Calculated properties

Ra4Ba2Hf5TiO18 in C2/m by r²SCAN => volume 14.6 Å³/atom